Q: What does r2SCAN give for In2IrLa6Rh (R-3)?
A: The mean imaginary part of the interband dielectric function from 800 to 2500 nm is 34.

Q: What does r2SCAN give for AlCu2Mg6 (Immm)?
A: The mean imaginary part of the interband dielectric function from 800 to 2500 nm is 85.

Q: What does r2SCAN give for LaNi2ScSi4 (Amm2)?
A: The mean imaginary part of the interband dielectric function from 800 to 2500 nm is 23.

Task: estimate the r2SCAN result for LaNiP (P63/mmc).
Answer: mean imaginary part of the interband dielectric function from 800 to 2500 nm 16